Simulation summary

Compound & System & Functional & Remark & Result \\
\hline
amorphous InGaZnO$_{4}$ surface model (OH coverage = 6.9 nm⁻²) & band of the O-H stretch of OH bonded to two Zn (one mode per cell) at the reacting site before the step O-H* + MoO2Cl2 → O-MoO2Cl* + HCl, slab model with a cell area of 1.2 nm² & rev-vdW-DF2 & not checked against measurements; one small patch, and a learned potential made the glass & infrared intensity per cell for polarization perpendicular to the surface 18 km/mol \\
α-cristobalite SiO2(101) with 4.9 single silanols per nm² & band of the bend of SeH bonded to Hf (mixed with the torsion of OH bonded to Si; one mode per cell) at the reacting site after the step O-HfCl3* + H2Se → O-HfCl2(SeH)* + HCl (earlier: HfCl4 binds at O-H and loses Cl as HCl), 1.6 nm² cell & PBEsol & not checked against measurements; the product may have lower forms; less sure, as it couples to atoms that were held; rough, from few k-points & absolute IR intensity A per cell (E ∥ surface, both directions summed) 9.4 km/mol \\
clean Si(001)-(2×1) surface & band of the bend of GeH bonded to three Si (2 modes per cell) at the reacting site after the step H2O(g) → OH* + H* (at neighbouring atoms of two dimers in one row (bare Ge and bare Ge)), slab model with a cell area of 2.4 nm² & PBEsol & not checked against measurements; the product may have lower forms; rough, from few k-points & absolute IR intensity A per cell (E ∥ surface, both directions summed) 790 km/mol \\
clean (0001) surface of the β polymorph of Si$_{3}$N$_{4}$ & band of the symmetric N-C stretch of CH3 bonded to N (mixed with the rock of CH3 bonded to N; Si-N stretch of N bonded to two C and Si; one mode per cell) at the reacting site after the step SiMe3(NMe2) → SiMe3* + NMe2*, slab model with a cell area of 1.5 nm² & PBEsol & not checked against measurements; the product may have lower forms & infrared intensity per cell for polarization perpendicular to the surface 24 km/mol \\
bare (110)-oriented Mo & band of the torsion of CH3 bonded to three Mo (one mode per cell) at the reacting site after the step NMe2* → NMe* + CH3* (earlier: NMe2 is adsorbed alone), slab model with a cell area of 1.1 nm² & rev-vdW-DF2 & not checked against measurements; the product may have lower forms & infrared intensity per cell for polarization perpendicular to the surface 0.0 km/mol \\
bare (0001)-oriented Ru & band of the skeletal bend at O bonded to Al, C and Ru (mixed with the rock of CH3 bonded to C; the higher in wavenumber of 2 such; one mode per cell) at the reacting site after the step AlMe2(OiPr) → AlMe(OiPr)* + Me*, slab model with a cell area of 1.0 nm² & rev-vdW-DF2 & not checked against measurements; the product may have lower forms & infrared intensity per cell for polarization perpendicular to the surface 2.8 km/mol \\
hydroxylated (001)-oriented monoclinic HfO$_{2}$ surface with 7.6 × 10¹⁴ bridging OH/cm² & band of the bend of OH bonded to two Hf (the 2nd highest in wavenumber of 5 such; 4 modes per cell) at the reacting site before the step O-H* + HfCl4 → O-HfCl3* + HCl, slab model with a cell area of 1.1 nm² & rev-vdW-DF2 & not checked against measurements & infrared intensity per cell for polarization perpendicular to the surface 80 km/mol \\
zinc-blende ZnS(110), with one H2S for each top Zn, a third of them split into SH and H & band of the symmetric C-H stretch of CH3 bonded to Si (3 modes per cell) at the reacting site after the step S-H* + SiMe3(NMe2) → S-SiMe3* + HNMe2, 1.2 nm² cell & rev-vdW-DF2 & not checked against measurements; the product may have lower forms & infrared intensity per cell for polarization perpendicular to the surface 8.5 km/mol \\
clean AlAs(110) surface & band of the skeletal bend at C bonded to As and three C (mixed with the C-As stretch of AsH bonded to Al and C; bend of AsH bonded to Al and C; the higher in wavenumber of 2 such; one mode per cell) at the reacting site after the step AsH2C(CH3)3(g) → AsHC(CH3)3* + H* (at two bonded surface atoms (bare Al and bare As)), slab model with a cell area of 1.4 nm² & PBEsol & not checked against measurements; the product may have lower forms & infrared intensity per cell for polarization perpendicular to the surface 0.1 km/mol \\
hydroxylated α-Al$_{2}$O$_{3}$(0001) surface with 15.3 bridging OH groups per nm² & band of the O-H stretch of hydrogen-bonded OH bonded to two Al (the higher in wavenumber of 2 such; one mode per cell) at the reacting site after the step O-H* + O-HfCl3* → (O)2HfCl2* + HCl (earlier: HfCl4 binds at O-H and loses Cl as HCl), slab model with a cell area of 1.4 nm² & rev-vdW-DF2 & not checked against measurements; the product may have lower forms & infrared intensity per cell for polarization perpendicular to the surface 0.2 km/mol \\
bare (100)-oriented Cu & band of the Mo-Cl stretch of Cl bonded to Mo (one mode per cell) at the reacting site after the step MoO2Cl2 → MoO2Cl* + Cl*, slab model with a cell area of 1.0 nm² & r2SCAN+rVV10 & not checked against measurements; the product may have lower forms & infrared intensity per cell for polarization perpendicular to the surface 39 km/mol \\
bare Si$_{0.5}$Ge$_{0.5}$(001)-2×1 & band of the bend of SiH bonded to two Ge and Si (the higher in wavenumber of 2 such; one mode per cell) at the reacting site after the step BH3(g) → BH2* + H* (at the two atoms of one dimer (bare Si and bare Si)), slab model with a cell area of 2.5 nm² & r2SCAN+rVV10 & not checked against measurements; the product may have lower forms & infrared intensity per cell for polarization perpendicular to the surface 0.0 km/mol \\